DFT results

With ωB97X-D3(BJ), we obtain for an intermediate of the gas-phase ligand exchange Al(CH3)3 + AlH3 → AlH(CH3)2 + AlH2(CH3) (singlet, with both the old and the new bonds) a Al-C distance (bond that the reaction breaks) of 2.15 Å, a Al-C Mayer bond order (bond that the reaction breaks) of 0.56, a Al-H distance (bond that the reaction breaks) of 1.71 Å, a Al-H Mayer bond order (bond that the reaction breaks) of 0.48, a Al-H distance (bond that the reaction forms) of 1.74 Å and a Al-H Mayer bond order (bond that the reaction forms) of 0.44.
Calculations on the bimolecular gas-phase exchange TiCl4 + Al(CH3)3 → Ti(CH3)Cl3 + Al(CH3)2Cl with transition-state theory with Eckart tunneling on ωB97M-V//ωB97X-D3(BJ) (remark: not checked against measurements; overstated, as the saddle lies below the reactants) yield a log10 of the rate constant in cm³ molecule⁻¹ s⁻¹ (100 °C, high-pressure limit) of -12.2, a log10 of the rate constant in cm³ molecule⁻¹ s⁻¹ (200 °C, high-pressure limit) of -12.6, a log10 of the rate constant in cm³ molecule⁻¹ s⁻¹ (300 °C, high-pressure limit) of -12.9 and a log10 of the rate constant in cm³ molecule⁻¹ s⁻¹ (400 °C, high-pressure limit) of -13.0.
With PBE0-D3(BJ)//ωB97X-D3(BJ), we obtain for gas-phase negative ion formation via e⁻ + HCN → CH⁻ + N (parent molecule: hydrogen cyanide) (remark: not checked against measurements) a thermochemical threshold energy at 0 K of 8.22 eV.
Calculations on the reaction C2H2(g) → C2H2* (addition to dangling bonds; one C atom bonds to the bare site) at a bare C atom at a step's edge on otherwise H-passivated 4H-SiC(0001) surface with bilayer-high steps (H* on an C next to the site, 2.62 nm² cell) with HSE06-D3(BJ)//r2SCAN+rVV10 (remark: not checked against measurements) yield an adsorption energy before reaction (negative if bound) of -0.26 eV and a reaction energy (from the separated reactants to the product) of -1.12 eV.
With HSE06-D3//r2SCAN+rVV10, we obtain for NO adsorbate on the (101) surface of α-cristobalite SiO2 bearing 2.4 Me3SiO– and 2.4 OH groups per nm² (associative (non-dissociative) adsorption at 0.61 nm⁻²) (remark: not checked against measurements; one of several forms of this termination; at best metastable, as a reacted form is lower in r2SCAN+rVV10) an adsorption energy (negative if bound) of -0.23 eV.
Calculations on a Zn atom (bonded to 4 O; to 5 O without the defect; 2.23 Å from the defect) at an O vacancy (charge 0; the missing O was bonded to 2 In, 1 Ga and 1 Zn; nearest metals Ga at 1.5 Å, Zn at 2.2 Å, In at 2.3 Å, In at 2.8 Å and Ga at 3.3 Å) in amorphous InGaZnO4 cooled from the melt at 270 K/ps with HSE06 on r2SCAN geometries (remark: such values missed their lab check; a learned potential made the glass) yield a quadrupole coupling C_Q of ⁶⁷Zn of 28.5 MHz.
Calculations on the (20-25) twin boundary in WC-type MoP with PBEsol + Landauer transport (remark: the same calculation in r2SCAN missed its lab check on pure metals' clean boundaries; a lower structure may exist; may depend on the cell's size) yield a specific resistance of 1.75 fΩ m², a mean electron reflection probability of 56.5 % and a Landauer conductance per area of 0.3230 ×10¹⁵ S/m².
With DFT (PBEsol), we obtain for polar orthorhombic (space group No. 29) Hf0.5Zr0.5O2 with Al on 6.25% of cation sites, compensating V_O on 1.56% and uncompensated V_O on 3.12% of O sites (fully relaxed, single Hf15Zr15Al2O61 SQS) (remark: not checked against measurements) a mean static permittivity (at fixed strain) of 25.6, a mean optical permittivity of 5.69, a static permittivity along the long axis a (at fixed strain) of 22.1, a static permittivity along b (at fixed strain) of 27.5 and a static permittivity along the polar axis c (at fixed strain) of 27.2.